Ca1 I6 Rb1 Sb1 (P312)
functional: HSE06
bulk modulus K: 8 GPa

Hg1 Mg2 S1 Se3 Zn1 (Cm), at a pressure of 3 GPa
functional: PBE0-1/3
calculated minimum direct band gap: 3.580 eV